Calculated properties

monoclinic Sc7C5 (C2/m)
functional: r2SCAN meta-GGA
ρ: 3.66 g cm⁻³
energy above the convex hull of competing phases: 84 meV per atom
E_coh: 6.06 eV per atom
N(EF): 0.39 per eV per atom